{"formula": "alpha-Al2O3", "case": "aluminum-site cobalt, charge -1, spin 3/2, about C3 symmetry, nucleus: Al with 6 O at 1.83 to 2.02 Å, 2.78 Å from the atom with the most spin, mean of 3 alike", "xc": "DD-PBE0 on HSE06 geometries", "remark": "the isotropic part lacks core polarization", "isotropic ²⁷Al hyperfine coupling a [MHz]": -0.25, "axial ²⁷Al hyperfine coupling b (A∥ = a + 2b) [MHz]": 0.87}
{"formula": "AlN", "case": "complex formed by aluminum-site hafnium and aluminum-site yttrium, charge 0, spin 1/2, about C1 symmetry, nucleus: Al with 4 N at 1.88 to 1.89 Å, 5.31 Å from the atom with the most spin", "xc": "DFT-HSE06", "remark": "the isotropic part lacks core polarization", "isotropic ²⁷Al hyperfine coupling a [MHz]": 21.5, "axial ²⁷Al hyperfine coupling b (A∥ = a + 2b) [MHz]": 0.97}